Simulation summary

According to r²SCAN, Rb2AcYTe4 (space group #10) has a volume of 41 Å³/atom.
According to r²SCAN, Y2HfNbSi2 (space group #115) has a density of 6.457 g/cm³, a mean distance to the nearest neighbour of 2.867 Å, a lattice constant a of 4.101 Å, a lattice constant c of 7.729 Å and a mean distance from the Hf site to its 8 nearest neighbours of 2.849 Å.